DFT results

reaction Mo((CH3)3CN)2(N(CH3)2)2* → Mo((CH3)3CN)(N(CH3)2)2* + (CH3)3CN* on Mo(110) precovered with 1.1 (CH3)3CN per nm², in-plane cell area 1.75 nm² | r2SCAN+rVV10//rev-vdW-DF2 (remark: the same calculation in rev-vdW-DF2 missed its lab check on clean surfaces' barriers; only an estimate, as no saddle converged) | transition-state energy relative to the gas-phase reactant: -4.29 eV | TS energy shift, covered minus clean surface, gas-referenced: 0.53 eV